Calculated properties

We ran DFT (r2SCAN) on BeGaAsTe in R3m and found that its D_calc is 5.14 g/cc, its ΔE vs. competing phases is 13 meV/atom and its energy of cohesion is 3.39 eV atom⁻¹. We ran DFT (r2SCAN) on TiScB4 in P6/mmm and found that its D_calc is 4.07 g/cc, its ΔE vs. competing phases is 2 meV/atom, its energy of cohesion is 6.59 eV atom⁻¹ and its total density of states (TDOS) at EF is 0.24 per eV per atom. In the lab, SiO2 (amorphous, fused quartz fiber) shows a density of 2.2 g/cm³. In the lab, SiO2 (α) shows a cohesive energy of 1851 kJ/mol, or 6.395 eV per atom (0 K, from formation enthalpies). We ran DFT (r2SCAN) on monoclinic tridymite (silicon dioxide) in Cc and found that its D_calc is 2.25 g/cc, its ΔE vs. competing phases is 7 meV/atom and its energy of cohesion is 6.46 eV atom⁻¹. We ran DFT (r2SCAN) on HfTa3O6 in R-3 and found that its D_calc is 9.77 g/cc and its energy of cohesion is 7.61 eV atom⁻¹. Measurements on YOF (phase not stated) find a density of 5.18 g/cm³. We ran DFT (r2SCAN) on YOF in P2/c and found that its D_calc is 5.10 g/cc, its ΔE vs. competing phases is 33 meV/atom and its energy of cohesion is 6.77 eV atom⁻¹. When Al2CuAsSe2 in I-4m2 is calculated with DFT (r2SCAN), the D_calc is 4.40 g/cc, the ΔE vs. competing phases is 13 meV/atom and the energy of cohesion is 3.87 eV atom⁻¹. When beta-magnesium molybdate in C2/m is calculated with r2SCAN+U, the D_calc is 3.81 g/cc and the ΔE vs. competing phases is -45 meV/atom. Experiment gives PbNb2O6 (phase not stated) a density of 6.6 g/cm³ (298 K). When lead metaniobate in C2/c is calculated with DFT (r2SCAN), the D_calc is 6.82 g/cc, the ΔE vs. competing phases is -15 meV/atom and the energy of cohesion is 6.22 eV atom⁻¹. We ran DFT (r2SCAN) on CsRb2GaOS2 in P21/c and found that its D_calc is 3.75 g/cc, its ΔE vs. competing phases is -3 meV/atom and its energy of cohesion is 3.47 eV atom⁻¹. We ran r2SCAN+U on CoNi2KO6 in C2/m and found that its D_calc is 4.03 g/cc and its ΔE vs. competing phases is -29 meV/atom. In experiments on MgSe (phase not stated), the cohesive energy is 662 kJ/mol (heats of formation). In experiments on MgSe (rock salt, Fm-3m), the density is 4.21 g/cm³. We ran DFT (r2SCAN) on wurtzite MgSe in P63mc and found that its D_calc is 3.27 g/cc, its ΔE vs. competing phases is -730 meV/atom and its energy of cohesion is 3.60 eV atom⁻¹. When Be4Si2CN4 in I-4m2 is calculated with r2SCAN+rVV10, the D_calc is 3.02 g/cc, the ΔE vs. competing phases is 100 meV/atom and the energy of cohesion is 5.79 eV atom⁻¹. When Cr4Ta2Si5 in Ibam is calculated with DFT (r2SCAN), the D_calc is 8.27 g/cc, the ΔE vs. competing phases is -12 meV/atom, the energy of cohesion is 5.22 eV atom⁻¹ and the total density of states (TDOS) at EF is 0.52 per eV per atom. We ran DFT (r2SCAN) on MgAgGa in Pnma and found that its D_calc is 6.23 g/cc, its ΔE vs. competing phases is 19 meV/atom, its energy of cohesion is 2.61 eV atom⁻¹ and its total density of states (TDOS) at EF is 0.23 per eV per atom. We ran DFT (r2SCAN) on TiPd2O6 in P42/mnm and found that its D_calc is 6.23 g/cc, its ΔE vs. competing phases is 26 meV/atom and its energy of cohesion is 4.71 eV atom⁻¹. We ran r2SCAN+U on CuBO2 in I-4m2 and found that its D_calc is 5.19 g/cc and its ΔE vs. competing phases is 161 meV/atom.